{"formula": "SnAg2Se3", "sg": "Fdd2", "case": "neutral Ag vacancy (V(Ag)) (site 2 of 3), 24-site supercell, all Δμ = 0 relative to the elemental phases", "xc": "HSE", "remark": "doubtful: it includes the strain energy of another functional's geometry", "formation energy [eV]": 0.9}
{"formula": "Y2OS2", "sg": "P2_1/c", "case": "S-site I (I(S)) (5-fold site), 1-in-16 replacement", "xc": "r²SCAN", "net spin moment of the cell [μB]": 0.999, "largest spin moment on one atom [μB]": 0.050}
{"formula": "(101) Al5CoRu4 surface", "sg": "P4/mmm", "case": "thickness t = 11.6 Å", "xc": "LDA", "work function [eV]": 4.2}
{"formula": "Hf5TiN6", "sg": "P2/m", "case": "Cl substituting for N (site 4 of 4), 1 in 12", "xc": "GGA-PBEsol", "density of states within about 0.4 eV of the Fermi level [states/eV per atom]": 0.341}
{"formula": "Pd2Se3", "sg": "R-3c", "case": "neutral Pd-on-Se antisite defect (Pd(Se)), supercell of 30 atoms, under selenium-rich conditions", "xc": "HSE", "remark": "doubtful: it includes the strain energy of another functional's geometry", "formation energy [eV]": 1.4}
{"formula": "LaNiO3", "sg": "R-3c", "xc": "PBEsol+DMFT", "largest lasting moment of a d shell in the paramagnet [μB]": 0.563, "largest instantaneous moment of a d shell [μB]": 1.354}
{"formula": "InNa3Cl6", "sg": "R-3", "case": "Cl-site Br (Br(Cl)), 1-in-18 replacement", "xc": "PET-OMat-S+D3(BJ) (machine-learned potential)", "substitution energy [eV]": 0.5}
{"formula": "In2Au4Sb", "sg": "P2_1/m", "case": "neutral In vacancy (V(In)) (6-fold site), 28-site supercell", "xc": "HSE", "density of states within about 0.4 eV of the Fermi level [states/eV per atom]": 0.330}